Calculated properties

| Crystal | Symmetry | Functional | Result |
|---|---|---|---|
| InTiS2 | No. 166 | phonons alone in r2SCAN, at 300 K | electron MFP at 300 K 2.8 nm |
| KCu4P2 | No. 166 | GGA-PBE | ρ 4.95 g/cm^3; decomposition energy ΔEd (compound minus competing phases) -22 meV atom⁻¹; E_coh 3.35 eV per atom; total DOS at the Fermi energy 0.26 per eV per atom |